{"formula": "amorphous InGaZnO4 of low density (5.53 g/cm³)", "case": "H atom (neighbours Zn at 1.71 Å (which has 4 O), In at 1.89 Å (5 O); nearest O at 2.46 and 2.55 Å) at interstitial H (charge -1; as H on metal; nearest metals Zn at 1.7 Å, In at 1.9 Å, Zn at 2.9 Å, In at 2.9 Å and In at 3.4 Å)", "xc": "LAK on r2SCAN geometries", "remark": "such values missed their lab check, which had only other elements; a learned potential made the glass; usually not the lowest form at this charge", "C_Q(²H) [MHz]": 0.045, "EFG asymmetry parameter η": 0.72}
{"formula": "gas-phase DEA reaction CH3CF3 + e⁻ → CH3CF2 + F⁻", "case": "parent molecule: 1,1,1-trifluoroethane", "xc": "ωB97M-V//ωB97X-D3(BJ)", "remark": "not checked against measurements", "thermochemical onset at 0 K [eV]": 2.14}
{"formula": "monoclinic HfO2", "case": "N_i–N_i, most stable geometry for each charge state", "xc": "DD-r2SCAN", "remark": "not checked against measurements", "charge-state transition level (0/+2) referenced to the VBM [eV]": 2.23, "pressure coefficient of ε(+2/0) − EV [meV/GPa]": -7, "pressure coefficient of EC − ε(+2/0) [meV/GPa]": 14}
{"formula": "aqueous oxidation of the Si-H bond of SiH-H on an edge of a ten-atom cage cut from silicon and capped with H, as on a (100) face (a cluster model of silicon) by HO2⁻", "case": "3 additional explicit water molecules, 1 M etchant, stepwise oxidation", "xc": "ωB97M-V/SMD//B3LYP-D4", "remark": "this method missed its lab check; the change with temperature is unreliable; probably too high, as this functional overestimates saddles with a long O-O bond", "activation free energy at 80 °C (largest rise from the reactants or any earlier minimum) [kJ mol⁻¹]": 86.9, "log10 of the reaction rate per bond in 1/s from the Eyring equation at 80 °C with 1 M etchant": 0.0}
{"formula": "CH3C(N)NC(CH2)O* dissociation to CH3C(N)NC(CH)O* + H* at the (111) surface of copper", "xc": "r2SCAN+rVV10//rev-vdW-DF2", "remark": "not checked against measurements", "reaction energy E_rxn, non-interacting separate adsorbates [eV]": 0.70}
{"formula": "gaseous N2O", "case": "name: nitrous oxide", "xc": "ωB97X-D3(BJ)", "least positive Hirshfeld partial charge among the nitrogen atoms [e]": -0.08, "highest q_Hirshfeld among the N atoms [e]": 0.22, "O partial atomic charge (Hirshfeld) [e]": -0.14}
{"formula": "hexagonal Ti", "sg": "P63/mmc, #194", "case": "solute Si atoms", "xc": "PBEsol on r2SCAN geometries", "remark": "the same calculation in r2SCAN missed its lab check", "equilibrium activation energy for diffusion by the interstitial mechanism, relative to its most stable site [eV]": 2.56}
{"formula": "the reaction COH* → CO* + H* on Ru(10-11)", "xc": "rev-vdW-DF2", "remark": "this method missed its lab check", "activation energy from the adsorbed reactant [eV]": 0.97}